First-principles data

4H-SiC, phosphorus replacing silicon complexed with titanium replacing silicon (PSi–TiSi), in its lowest form at each charge | HSE06 (remark: not checked against measurements) | defect relaxation volume for q = 0: 4.5 Å³ | dE_f/dε for biaxial strain in the (001) plane, tension positive, q = 0: -175 meV/% | strain derivative of the defect formation energy for uniaxial stress along [100] (tensile strain positive), charge state 0, minimum over defect orientations: -103 meV/% | strain sensitivity of the defect formation energy under [100] uniaxial tensile stress, signed maximum over orientations (q = 0): -48 meV/%
bixbyite In2O3 (space group Ia-3), Mo on In's site next to N on O's site, in its lowest form at each charge | r2SCAN (remark: not checked against measurements) | relaxation volume at charge +1, Fermi level at the top of the valence band: -3.4 Å³ | relaxation volume at charge +1, Fermi level at the bottom of the conduction band: 2.0 Å³
α-quartz SiO2 (space group P3221), C on O's site next to C on O's site, in its lowest form at each charge | HSE06 (remark: depends on the cell's size; not checked against measurements) | relaxation volume at charge -1, Fermi level at the top of the valence band: -15.6 Å³ | relaxation volume at charge -1, Fermi level at the bottom of the conduction band: -32.4 Å³
θ-Al2O3 (space group C2/m), N on O's site next to Si on Al's site, in its lowest form at each charge | DD-r²SCAN (remark: the pair may not be bound; not checked against measurements) | relaxation volume at charge +2, Fermi level at the top of the valence band: 2.5 Å³ | relaxation volume at charge +2, Fermi level at the bottom of the conduction band: 17.0 Å³ | rate of change of the formation energy with equibiaxial tensile strain in (001), charge +2, Fermi level at the top of the valence band: -238 meV/% | slope of defect formation energy vs. tensile strain, uniaxial stress along [100], charge +2, Fermi level at the valence band edge: -144 meV/%
m-HfO₂, interstitial iron atom (Feᵢ), in its lowest form at each charge | HSE06 (remark: not checked against measurements) | relaxation volume at charge +1, Fermi level at the top of the valence band: 6.6 Å³ | relaxation volume at charge +1, Fermi level at the bottom of the conduction band: 6.7 Å³
GaP, nickel replacing gallium (NiGa), in its lowest form at each charge | DD-r²SCAN (remark: not checked against measurements) | relaxation volume at charge -2, Fermi level at the top of the valence band: -6.2 Å³ | relaxation volume at charge -2, Fermi level at the bottom of the conduction band: -0.5 Å³ | rate of change of the formation energy with equibiaxial tensile strain in (001), charge -2, Fermi level at the top of the valence band: 41 meV/% | strain derivative of the defect formation energy for uniaxial stress along [110] (tensile strain positive), charge state -2, EF at the VBM, minimum over defect orientations: 7 meV/% | max ∂E_form/∂ε for [110] uniaxial stress, tension positive, maximum taken over orientations, charge state q = -2, εF = VBM: 33 meV/%
monoclinic ZrO2 (space group P21/c), La on Zr's site next to Y on Zr's site, in its lowest form at each charge | HSE06 (remark: the pair may not be bound; not checked against measurements) | relaxation volume at charge -2, Fermi level at the top of the valence band: 20.7 Å³ | relaxation volume at charge -2, Fermi level at the bottom of the conduction band: 21.8 Å³ | rate of change of the formation energy with equibiaxial tensile strain in (001), charge -2, Fermi level at the top of the valence band: -418 meV/% | slope of defect formation energy vs. tensile strain, uniaxial stress along [100], charge -2, Fermi level at the valence band edge: -177 meV/%
Si, aluminum at a substitutional site complexed with zinc at a substitutional site (AlSi–ZnSi), in its lowest form at each charge | r2SCAN | relaxation volume at charge -1, Fermi level at the top of the valence band: 6.8 Å³ | relaxation volume at charge -1, Fermi level at the bottom of the conduction band: 9.7 Å³ | rate of change of the formation energy with equibiaxial tensile strain in (001), charge -1, Fermi level at the top of the valence band: -52 meV/% | strain derivative of the defect formation energy for uniaxial stress along [110] (tensile strain positive), charge state -1, EF at the VBM, minimum over defect orientations: -76 meV/% | max ∂E_form/∂ε for [110] uniaxial stress, tension positive, maximum taken over orientations, charge state q = -1, εF = VBM: 27 meV/%